DFT results

## amorphous InGaZnO_x (In/Ga/Zn molar ratio 4/2/3), Ga atom (neighbours O at 1.81, 1.84, 1.85 and 1.93 Å; nearest metal Ga at 3.15 Å; 3.72 Å from the defect) at interstitial H (charge +1; as a hydroxyl; nearest metals Ga at 2.3 Å, Zn at 2.4 Å, Ga at 2.8 Å, In at 3.1 Å and Zn at 3.2 Å)
LAK ΔSCF on r²SCAN geometries results
remark: not checked against measurements; a learned potential made the glass; without the cell's charged background, about 0.2 eV higher per unit of positive charge
Ga 2p XPS binding energy shift vs. the mean over Ga atoms in the defect-free film: 0.37 eV

## Os (osmium) [#194], freestanding 4.97 nm (0001) film, 23 atomic layers, 300 K, current along [1-100]
r²SCAN results
remark: not checked against measurements
ballistic conductance per width G/W at -0.2 eV relative to the Fermi level: 74.5 G₀/nm
ballistic conductance per width G/W at -0.1 eV relative to the Fermi level: 74.1 G₀/nm
ballistic conductance per width G/W at +0.1 eV relative to the Fermi level: 76.4 G₀/nm
ballistic conductance per width G/W at +0.2 eV relative to the Fermi level: 76.0 G₀/nm